{"compound": "CdRh2Sn", "space_group": "Fm-3m", "method": "PBEsol", "formation energy per atom [eV atom⁻¹]": -0.37}
{"compound": "HfZrTiSe6 (hafnium zirconium titanium selenide)", "space_group": "No. 8", "method": "r²SCAN+D3(BJ)", "V/N [Å3/atom]": 24.3}
{"compound": "Hg3Zn4S7", "space_group": "I-4m2", "method": "PBEsol", "hole conductivity effective mass (directional harmonic mean) [m0]": 0.205, "Hill-averaged shear modulus GH [GPa]": 24.49, "Young's modulus (Voigt–Reuss–Hill average) [GPa]": 65.82, "second-order elastic constant C11 [GPa]": 109.0, "second-order elastic constant C12 [GPa]": 38.94}
{"compound": "La2Hf2O7 (lanthanum hafnium oxide)", "space_group": "No. 12", "method": "r²SCAN", "avg. distance from Hf to its 4 NNs [angstrom]": 1.982}
{"compound": "ordered BaSn0.5Ge0.5", "space_group": "No. 38", "method": "PBEsol", "transverse wave speed cT in a polycrystalline solid [km/s]": 1.776, "Debye temperature from elastic constants [K]": 180.1}
{"compound": "In7N3As3Sb", "space_group": "No. 44", "system": "uniaxially strained by -2.4% along [001]", "method": "rMS-RPBEl", "electronic density of states near the Fermi level (within about 0.4 eV) [states/eV per atom]": 0.135}
{"compound": "K2CdBr4 (potassium cadmium bromide)", "space_group": "No. 12", "method": "PET-OMAD-S (machine-learned potential)", "Hill-averaged shear modulus GH [GPa]": 8.18, "Young's modulus (Voigt–Reuss–Hill average) [GPa]": 20.89, "Poisson's ratio (Hill)": 0.277, "vL (polycrystal) [km/s]": 2.595, "transverse wave speed cT in a polycrystalline solid [km/s]": 1.442, "Debye temperature from elastic constants [K]": 152.6}
{"compound": "Y4NbV3Si4 (yttrium niobium vanadium silicide)", "space_group": "No. 121", "method": "BEEF-vdW", "magnetic moment per atom [μB/atom]": 0.06}
{"compound": "MoZrCrRu intermetallic", "space_group": "No. 99", "method": "rev-vdW-DF2", "calculated bandgap energy [eV]": 0.00}
{"compound": "Mg4IrCu intermetallic", "space_group": "No. 97", "system": "under 5 GPa", "method": "vdW-DF3-opt2", "electronic density of states near the Fermi level (within about 0.2 eV) [states/eV per atom]": 0.225}
{"compound": "orthorhombic VIr", "system": "uniaxially strained by +1.2% along [010]", "method": "r²SCAN", "calculated bandgap energy [eV]": 0.00}
{"compound": "HgCd3S4", "space_group": "R3m", "system": "on the lattice of HgZn3S4", "method": "r²SCAN", "calculated bandgap energy [eV]": 1.21}